C14H14MnN2O5S2 [C2/c] / r²SCAN+rVV10 / nearest neighbours (Mn–O): 2.20 Å
Hf3SbS8 [R-3m] / r²SCAN+rVV10 / nearest neighbours (Hf–S): 2.55 Å / nearest neighbours (Sb–S): 2.59 Å
CoPdSe3 [P-1] / DFT (r2SCAN) / nearest neighbours (Co–Se): 2.30 Å / nearest neighbours (Pd–Se): 2.49 Å
Ba3Ti2VO9 [C2/m] / r²SCAN+U / nearest neighbours (V–O): 1.85 Å / nearest neighbours (Ti–O): 1.94 Å / nearest neighbours (Ba–O): 2.79 Å
Ba2Sr8Ni [P-1] / DFT (r2SCAN) / nearest neighbours (Sr–Ni): 2.94 Å / nearest neighbours (Sr–Sr): 4.14 Å / nearest neighbours (Ba–Sr): 4.35 Å
CoPdPt14 [Amm2] / DFT (r2SCAN) / nearest neighbours (Co–Pt): 2.72 Å / nearest neighbours (Pt–Pt): 2.73 Å / nearest neighbours (Pd–Pt): 2.74 Å
TlPbMn2Cl8 [P-3] / r²SCAN+U+rVV10 / nearest neighbours (Mn–Cl): 2.28 Å / nearest neighbours (Pb–Cl): 2.73 Å / nearest neighbours (Tl–Cl): 3.65 Å
FeNi4Rh [P6/mmm] / DFT (r2SCAN) / nearest neighbours (Ni–Ni): 2.32 Å / nearest neighbours (Fe–Rh): 2.48 Å
Zr12AgAl3 [P4/mmm] / DFT (r2SCAN) / nearest neighbours (Zr–Al): 3.06 Å / nearest neighbours (Zr–Zr): 3.07 Å / nearest neighbours (Zr–Ag): 3.10 Å
MnSe2O5 [Pbcn] / r²SCAN+U / nearest neighbours (Se–O): 1.66 Å / nearest neighbours (Mn–O): 2.18 Å
Sr3AsBrCl2 [P4/mmm] / r²SCAN+rVV10 / nearest neighbours (Sr–As): 3.02 Å / nearest neighbours (Sr–Cl): 3.02 Å / nearest neighbours (Sr–Br): 3.07 Å
TiTaFeRu [P4mm] / DFT (r2SCAN) / nearest neighbours (Ti–Fe): 2.62 Å / nearest neighbours (Ta–Fe): 2.64 Å / nearest neighbours (Ti–Ru): 2.67 Å
Y6SbP2S3 [C2/m] / DFT (r2SCAN) / nearest neighbours (Y–S): 2.76 Å / nearest neighbours (Y–P): 2.78 Å / nearest neighbours (Y–Sb): 2.96 Å
Nb2OsPtSn2 [I-42d] / DFT (r2SCAN) / nearest neighbours (Nb–Os): 2.66 Å / nearest neighbours (Pt–Sn): 2.70 Å
K2TlDyI6 [R3] / r²SCAN+rVV10 / nearest neighbours (Dy–I): 3.02 Å / nearest neighbours (Tl–I): 3.37 Å / nearest neighbours (K–I): 3.45 Å
MnIn2SbO8 [Cmmm] / r²SCAN+U / nearest neighbours (Mn–O): 1.85 Å / nearest neighbours (Sb–O): 1.94 Å / nearest neighbours (In–O): 2.10 Å